| formula | system | method | min. Co-Ir interatomic distance, d_min [Å] | net atomic charge of the Co solute from Bader analysis [e] | normal expansion relative to the clean grain boundary [Å] | cobalt solute magnetic moment [Bohr magnetons] |
|---|---|---|---|---|---|---|
| Co at the Σ7(321)[-111] symmetric tilt GB in fcc Ir | dopant on Ir site, 3.62 dopant atoms/nm² | DFT (r2SCAN) | 2.68 | 0.60 | -0.06 | 1.95 |